| Compound | Space group | System | Functional | Result |
|---|---|---|---|---|
| La5Ag4Cu | P4/mmm | (101) slab, d_slab = 14.5 Å | vdW-DF-cx | workfunction 2.5 eV |
| ScAlTa2O8 | P2/m | Hg substituting for Al, 1 in 4 | HSEsol | calculated widest band gap in the vicinity of the Fermi level 2.283 eV; calculated electronic gap between occupied and empty levels 1.499 eV; net spin magnetic moment per cell 1 Bohr magnetons; maximum local spin moment 0.266 Bohr magnetons |